Calculated properties

Calculations on a substitutional Bi impurity at the Se site (Bi(Se)) (site 2 of 2) in RbSe (No. 157) (1 in 18) with PBEsol+D3(BJ) (remark: doubtful: it includes the strain energy of another functional's geometry) yield a substitutional energy of 2.12 eV. Calculations on a substitutional Cd impurity at the Cu site (Cd(Cu)) in infinite-layer CuCaO2 (1 in 8) with HSE06 hybrid DFT yield a substitutional energy of 0.19 eV. With HSE06 hybrid DFT, we obtain for a substitutional Sb impurity at the Te site (Sb(Te)) in ZnCu2SiSe2Te2 (No. 5) (1 in 12) (remark: doubtful: it includes the strain energy of another functional's geometry) a substitutional energy of 1.48 eV. Calculations on a substitutional Ga impurity at the As site (Ga(As)) in Fe2SrPAs (No. 107) (1 in 5) with SCAN+rVV10 yield a substitutional energy of 1.38 eV. Calculations on a substitutional H impurity at the Ge site (H(Ge)) (site 3 of 3) in Sn3Ge3Si8 (No. 160) (1 in 9) with GGA-PBEsol (remark: doubtful: it relaxed to a cell whose proportions differ from the given one's by over 8%) yield a substitutional energy of 1.49 eV. Calculations on Si substituting for Ga (site 2 of 4) in Ga8PAs7 (R3) (1 in 16) with GGA-PBEsol (remark: doubtful: it includes the strain energy of another functional's geometry) yield a substitutional energy of 0.97 eV. With MS-B86bl, we obtain for a substitutional Er impurity at the Ba site (Er(Ba)) in cubic barium metastannate (1 in 8) (remark: doubtful: it includes the strain energy of another functional's geometry) a substitutional energy of -0.15 eV. With r2SCAN meta-GGA, we obtain for a substitutional Fe impurity at the vanadium site (Fe(V)) in Cr4W3V (No. 123) (1 in 4) (remark: doubtful: the cells may be in different spin or electronic states, so their differences needn't come from the stated change) a substitutional energy of 0.92 eV. Calculations on Pb substituting for In in La4InTe3 (I4/mmm) (1 in 4) with GGA-PBEsol yield a substitutional energy of -0.58 eV. Calculations on a substitutional Ge impurity at the Nb site (Ge(Nb)) in 1T-niobium(IV) sulfide (No. 164) (1 in 9) with HSE06+D3(BJ) yield a substitutional energy of 2.69 eV. With r2SCAN meta-GGA, we obtain for C substituting for N (site 3 of 7) in ScGa3Al3N7 (Cm) (1 in 21) a substitutional energy of 4.41 eV. With r2SCAN+rVV10, we obtain for a substitutional Pd impurity at the Si site (Pd(Si)) (site 2 of 2) in iron disilicide (No. 64) (1 in 16) (remark: doubtful: it includes the strain energy of another functional's geometry) a substitutional energy of 2.26 eV. Calculations on Sc substituting for Sr in perovskite SrHfS3 (Pnma) (1 in 8) with DFT-LDA (remark: doubtful: it includes the strain energy of another functional's geometry) yield a substitutional energy of 1.15 eV. Calculations on a substitutional Ni impurity at the Ga site (Ni(Ga)) (site 2 of 2) in Ga4CdO7 (No. 15) (1 in 8) with r2SCAN meta-GGA yield a substitutional energy of 3.49 eV. Calculations on a substitutional Al impurity at the Pb site (Al(Pb)) in α-plumbic oxide (1 in 8) with r2SCAN meta-GGA yield a substitutional energy of -3.47 eV. Calculations on a substitutional Mn impurity at the Fe site (Mn(Fe)) in Ga2Co3Fe (No. 123) (1 in 4) with GGA-PBEsol yield a substitutional energy of 0.01 eV. With HSE06 hybrid DFT, we obtain for a substitutional Ge impurity at the As site (Ge(As)) in SnCu5As (No. 123) (1 in 4) a substitutional energy of 0.43 eV. With MS-PBEl, we obtain for a substitutional Fe impurity at the Co site (Fe(Co)) in CoTi4 (No. 87) (1 in 5) (remark: doubtful: it includes the strain energy of another functional's geometry) a substitutional energy of 0.10 eV. Calculations on a substitutional Be impurity at the Cu site (Be(Cu)) (site 1 of 2) in Nb2Cu3O8 (No. 2) (1 in 6) with HSE06 hybrid DFT (remark: not the ground state; doubtful: it includes the strain energy of another functional's geometry) yield a substitutional energy of -2.71 eV. Calculations on Se substituting for S in Cd4HgSTe4 (R3m) (1 in 4) with HSE06 hybrid DFT yield a substitutional energy of -0.18 eV. With HSE06 hybrid DFT, we obtain for a substitutional P impurity at the Se site (P(Se)) (site 4 of 4) in SnPbSe2 (No. 10) (1 in 16) (remark: doubtful: it includes the strain energy of another functional's geometry) a substitutional energy of 1.17 eV. Calculations on a substitutional H impurity at the O site (H(O)) (1-fold site) in Sn3PO4F3 (No. 1) (1 in 12) with DFT-LDA (remark: doubtful: it includes the strain energy of another functional's geometry) yield a substitutional energy of 5.70 eV. Calculations on a substitutional Ni impurity at the Cu site (Ni(Cu)) in InCuPtMg (No. 216) (1 in 8) with r2SCAN+rVV10 yield a substitutional energy of -0.02 eV. With r2SCAN meta-GGA, we obtain for a substitutional S impurity at the Se site (S(Se)) (next to 1 Mo and 2 Ti) in Mo3TiSe3Te5 (No. 1) (1 in 6) (remark: doubtful: it includes the strain energy of another functional's geometry) a substitutional energy of -0.41 eV. Calculations on a substitutional W impurity at the Ti site (W(Ti)) in V2Ti (No. 227) (1 in 8) with SCAN (remark: doubtful: it includes the strain energy of another functional's geometry) yield a substitutional energy of -0.64 eV. Calculations on a substitutional Sb impurity at the P site (Sb(P)) (6-fold site) in Cr6HfP4 (No. 187) (1 in 12) with r2SCAN meta-GGA (remark: doubtful: the cells may be in different spin or electronic states, so their differences needn't come from the stated change) yield a substitutional energy of -1.09 eV. With r2SCAN meta-GGA, we obtain for a substitutional Pb impurity at the Au site (Pb(Au)) in AuK2P (No. 63) (1 in 8) (remark: doubtful) a substitutional energy of 1.75 eV. Calculations on a substitutional Fe impurity at the Al site (Fe(Al)) (2-fold site) in Al9Ni2Ba (No. 191) (1 in 18) with HSE06 hybrid DFT yield a substitutional energy of 0.38 eV. With r2SCAN meta-GGA, we obtain for Se substituting for Br in KIBr2 (R-3m) (1 in 14) a substitutional energy of 1.81 eV. Calculations on a substitutional Tl impurity at the In site (Tl(In)) (site 2 of 2) in In3RhMg12 (No. 123) (1 in 6) with optPBE-vdW (remark: doubtful: it includes the strain energy of another functional's geometry) yield a substitutional energy of 0.19 eV. Calculations on a substitutional Hf impurity at the Zr site (Hf(Zr)) in 1T-zirconium(IV) telluride (1 in 9) with OFR2 (remark: doubtful: it includes the strain energy of another functional's geometry) yield a substitutional energy of 0.22 eV. With PET-OMat-S (machine-learned potential), we obtain for a substitutional La impurity at the Ba site (La(Ba)) (site 2 of 2) in BaSb (No. 189) (1 in 18) a substitutional energy of -0.07 eV.